First-principles data

- otherwise H-terminated Si(001)-(2×1), reaction SnCl4(g) → SnCl3* + Cl* (dissociative adsorption; SnCl3 goes to the Ge atom and Cl to the Si atom) at neighbouring atoms of two dimers in one row (bare Si and bare Ge), 2.36 nm² surface cell: HSE06-D3(BJ)//r2SCAN+rVV10 (remark: not checked against measurements) adsorption energy of the reactant before it reacts (negative values mean binding) -0.57 eV, ΔE_rxn from the separated reactants to the product -3.56 eV